Ca3Al2N4 in C2/c was studied in r²SCAN, where its r2SCAN phonon thermal conductivity in the a direction at 300 K from Boltzmann transport theory equals 5.45 W/(m K), its phonon thermal conductivity along b at 300 K from r²SCAN Boltzmann transport calculations equals 5.50 W/(m K), its c-axis κ<sub>lat</sub> at 300 K from first-principles Boltzmann transport (r²SCAN) equals 6.41 W/(m K), its cutoff MFP giving half of the total lattice thermal conductivity at 300 K by the BTE with the r2SCAN meta-GGA equals 43.6 nm, its r2SCAN-BTE orientationally averaged lattice thermal conductivity at 300 K in the isotopically pure limit equals 5.84 W/(m K) and its r2SCAN BTE 4ph share of heat-carrying phonon scattering at T = 300 K equals 8.5 %. MnO<sub>8</sub>Pt<sub>3</sub> in P2/m, No. 10 was studied in r²SCAN (remark: without scattering by spins), where its r2SCAN phonon thermal conductivity in the a direction at 300 K from Boltzmann transport theory equals 15.63 W/(m K), its phonon thermal conductivity along b at 300 K from r²SCAN Boltzmann transport calculations equals 57.13 W/(m K), its c-axis κ<sub>lat</sub> at 300 K from first-principles Boltzmann transport (r²SCAN) equals 24.88 W/(m K), its r2SCAN-BTE orientationally averaged lattice thermal conductivity at 300 K in the isotopically pure limit equals 32.77 W/(m K) and its phonon thermal conductivity κ<sub>ph</sub> in the direction where it is highest, from the Boltzmann equation with r2SCAN at 300 K equals 57.13 W/(m K). Be<sub>2</sub>GeO<sub>4</sub> in Pnma, No. 62 was studied in r²SCAN, where its r2SCAN phonon thermal conductivity in the a direction at 300 K from Boltzmann transport theory equals 35.73 W/(m K), its phonon thermal conductivity along b at 300 K from r²SCAN Boltzmann transport calculations equals 42.86 W/(m K), its c-axis κ<sub>lat</sub> at 300 K from first-principles Boltzmann transport (r²SCAN) equals 52.61 W/(m K), its cutoff MFP giving half of the total lattice thermal conductivity at 300 K by the BTE with the r2SCAN meta-GGA equals 165.4 nm, its r2SCAN-BTE orientationally averaged lattice thermal conductivity at 300 K in the isotopically pure limit equals 46.98 W/(m K) and its r2SCAN BTE 4ph share of heat-carrying phonon scattering at T = 300 K equals 2.0 %. Within r²SCAN, GeO<sub>8</sub>Sn<sub>3</sub> in Immm, No. 71 is found to have a r2SCAN phonon thermal conductivity in the a direction at 300 K from Boltzmann transport theory of 34.53 W/(m K), a phonon thermal conductivity along b at 300 K from r²SCAN Boltzmann transport calculations of 22.16 W/(m K), a c-axis κ<sub>lat</sub> at 300 K from first-principles Boltzmann transport (r²SCAN) of 22.88 W/(m K), a cutoff MFP giving half of the total lattice thermal conductivity at 300 K by the BTE with the r2SCAN meta-GGA of 65.2 nm, a r2SCAN-BTE orientationally averaged lattice thermal conductivity at 300 K in the isotopically pure limit of 27.62 W/(m K) and a r2SCAN BTE 4ph share of heat-carrying phonon scattering at T = 300 K of 3.0 %.